[r2SCAN with half a core hole] InGaZnO₄ quenched into the amorphous state at 3 K ps⁻¹, O atom (neighbours Zn at 1.88 Å (which has 4 O), Ga at 1.91 Å (5 O), In at 2.09 Å (6 O)), quenched sample no. 3, free of defects, convolved with a 1 eV broadening function, energies calibrated on the observed peak of ZnO (remark: such values missed their lab check; a learned potential made the glass): O K-edge onset energy (σ = 0.25 Mb) = 531.88 eV, center of gravity of the O K-edge absorption from 528 to 548 eV = 538.87 eV, 1st peak energy in O K-XANES (of 2 peaks) = 534.5 eV, energy position of oxygen K-edge XANES peak 2 of 2 = 536.8 eV